Sr2IrPt3Tl4 (P-4m2, tetragonal) / r²SCAN+SOC / theoretical band gap: 0.00 eV
Na2Li2TiS2O2 (C2/m, monoclinic) / r2SCAN / formation energy: -1.87 eV/atom